* the gas-phase dissociative electron attachment e⁻ + Hdmamp → CH3C(CH2)(CH3)OH⁻ + NMe2, parent molecule: 1-dimethylamino-2-methyl-2-propanol: r2SCAN-D4//ωB97X-D3(BJ) (remark: not checked against measurements) E_th (thermochemical, 0 K) 2.49 eV
* the gas-phase dissociative electron attachment e⁻ + HfCl2(OiPr) → HfCl(OiPr)⁻ + Cl: B2GP-PLYP-D3(BJ)//ωB97X-D3(BJ) (remark: not checked against measurements) E_th (thermochemical, 0 K) 4.42 eV
* process GaFBr(g) + e⁻ → GaF(g) + Br⁺(g) + 2e⁻: B2GP-PLYP-D3(BJ)//ωB97X-D3(BJ) (remark: not checked against measurements) E_th (thermochemical, 0 K) 13.03 eV
* gas-phase dissociative electron attachment e⁻ + SiMe2(OiPr) → SiMe2 + OiPr⁻: CCSD(T)//ωB97X-D3(BJ) (remark: not checked against measurements) E_th (thermochemical, 0 K) 2.04 eV
* the gas-phase ion-pair formation e⁻ + AlF2Br → AlF2⁺ + Br⁻ + e⁻: r2SCAN-D4//ωB97X-D3(BJ) (remark: not checked against measurements) E_th (thermochemical, 0 K) 9.70 eV
* the gas-phase dissociative ionization e⁻ + MoO2(OMe) → MoO(OMe)⁺ + O + 2 e⁻: ωB97M-V//ωB97X-D3(BJ) (remark: not checked against measurements) E_th (thermochemical, 0 K) 13.78 eV
* loss of F⁻ from ZnF(NH2) on gas-phase electron attachment to leave neutral Zn(NH2): B2GP-PLYP-D3(BJ)//ωB97X-D3(BJ) (remark: not checked against measurements) E_th (thermochemical, 0 K) 2.01 eV
* process WH2F(g) + e⁻ → WH2(g) + F⁺(g) + 2e⁻: r2SCAN-D4//ωB97X-D3(BJ) (remark: not checked against measurements) E_th (thermochemical, 0 K) 23.38 eV
* gas-phase dissociative electron attachment e⁻ + SiH2(OtBu) → SiH(OtBu)⁻ + H: CCSD(T)//ωB97X-D3(BJ) (remark: not checked against measurements) E_th (thermochemical, 0 K) 1.96 eV
* gas-phase negative ion formation via e⁻ + SnH(OH)2 → Sn(OH)2⁻ + H: PBE0-D3(BJ)//ωB97X-D3(BJ) (remark: not checked against measurements) E_th (thermochemical, 0 K) 0.35 eV
* e + NI3 → I + NI2+ + 2e (dissociative ionization, gas phase): r2SCAN-D4//ωB97X-D3(BJ) (remark: not checked against measurements; a ground state's spin is unsure) E_th (thermochemical, 0 K) 9.53 eV
* gas-phase electron-impact dissociative ionization SiF(OH)3 + e⁻ → OH⁺ + SiF(OH)2 + 2e⁻: ωB97M-V//ωB97X-D3(BJ) (remark: not checked against measurements) E_th (thermochemical, 0 K) 18.89 eV